Calculated properties

According to rev-vdW-DF2, a single Co adatom on α-cristobalite SiO2(101) with 4.9 F per nm² (unreacted with the surface) (remark: the same calculation in r2SCAN+rVV10 missed its lab check) has a binding energy against the free atom (positive if bound) of 0.15 eV.

According to HSE06 (partly with r2SCAN force constants) + T-matrix and Boltzmann transport, As incorporated on the Ga sublattice in α-gallium sesquioxide (charge +2, no free-carrier scattering, 1e20 defects/cm³, averaged over directions) (remark: the same calculation in r2SCAN missed its lab check on dopants that give free carriers; the defect's scattering is probably a little low) has a lattice thermal conductivity at 300 K (with only the defect's force-constant change) of 13.8 W/(m K).

At the scalar-relativistic MP2 level, a pair of neutral As and La atoms in vacuum (lowest electronic state found, relative to the separate atoms) (remark: not checked against measurements) shows an interaction energy (0.9 Å apart) of 333.0 eV, an interaction energy (1 Å apart) of 217.0 eV, an interaction energy (1.1 Å apart) of 145.6 eV, an interaction energy (1.2 Å apart) of 98.58 eV, an interaction energy (1.3 Å apart) of 66.66 eV and an interaction energy (1.4 Å apart) of 44.46 eV.

At the DD-PBE0 on HSE06 geometries level, a substitutional B impurity neighboring a substitutional Au impurity in diamond cubic elemental silicon (space group Fd-3m) (charge +1, spin 1/2, about C3v symmetry, nucleus: Si with 1 B at 2.06 Å and 3 Si at 2.38 to 2.39 Å, 2.06 Å from the atom with the most spin, mean of 3 alike) (remark: sensitive to the k-mesh; rough, as it's sensitive to the k-mesh; the isotropic part lacks core polarization) shows an isotropic ²⁹Si hyperfine coupling a of 11.1 MHz and an axial ²⁹Si hyperfine coupling b (A∥ = a + 2b) of -1.01 MHz.

At the CCSD(T)//PBE0-D3(BJ) level, the gas-phase reaction Ta(NEt)(OiPr)3 → Ta(NEt)H(OiPr)2 + Me2CO (remark: not checked against measurements) shows a reaction enthalpy at 298 K of 205.5 kJ/mol.

At the HSE06 on r2SCAN geometries level, a Ga atom (bonded to 4 O; 3.58 Å from the defect) at interstitial H (charge +1; as a hydroxyl; nearest metals Zn at 2.5 Å, Zn at 2.5 Å, In at 2.6 Å, Zn at 2.7 Å and Ga at 3.1 Å) in a-InGaZnO4 (remark: such values missed their lab check; a learned potential made the glass; includes a lasting rearrangement of the glass) shows a quadrupole coupling C_Q of ⁷¹Ga of 17.2 MHz.

At the r2SCAN-D4//PBE0-D3(BJ) level, the gas-phase reaction Al(CH3)Cl2 → AlCl2 + CH3 (remark: not checked against measurements) shows a reaction enthalpy at 298 K of 323.3 kJ/mol.

According to RPBE, Cl substituting for Ni at the metastable form of the coincidence interface of NiAl(110) with N-terminated wurtzite AlN(000-1) (one solute atom per 0.93 nm², matched at 8:11 surface cells, rotated by 12.4°, AlN strained by 3.7% and -2.7%) (remark: the same calculation in r2SCAN missed its lab check; an idealized interface, with no sites tried inside the AlN; the clean interface may be only metastable; the conductor would break within itself first; the fracture surfaces are metastable) has a Rice-Wang change in the work of separation per solute atom (negative if embrittling) (solute on the NiAl fracture surface) of -2.94 eV.

At the RPBE//rev-vdW-DF2 level, the reaction of a surface-bound acac ligand with one O adatom yielding surface-bound CH3C(O)CHC(CH2)O and OH on the (111) face of Mo (acac: acetylacetonate) (remark: not checked against measurements) shows a reaction energy (each species adsorbed separately) of 0.14 eV.

At the r2SCAN-D4//PBE0-D3(BJ) level, the gas-phase reaction Mo(NtBu)2(OiPr)2 → Mo(NtBu)2(OH)(OiPr) + propene (remark: not checked against measurements) shows an activation enthalpy at 298 K (one step) of 217.6 kJ/mol.

At the rev-vdW-DF2 level, triclinic Ti7O13 (space group P-1) (remark: not checked against measurements; has imaginary modes; open d shells are described poorly without a U) shows a harmonic free energy of formation at 200 °C (from solid Ti and O2 gas at 1 bar) of -2.886 eV/atom, a harmonic free energy of formation at 300 °C (from solid Ti and O2 gas at 1 bar) of -2.826 eV/atom and a harmonic free energy of formation at 400 °C (from solid Ti and O2 gas at 1 bar) of -2.767 eV/atom.

At the ωB97M(2)//PBE0-D3(BJ) level, the gas-phase reaction Ga(iPr-amd)3 → Ga(iPr-amd)2 + iPr-amd (iPr-amd: N,N'-diisopropylacetamidinato) (remark: not checked against measurements) shows a bond dissociation enthalpy at 298 K of 368.6 kJ/mol.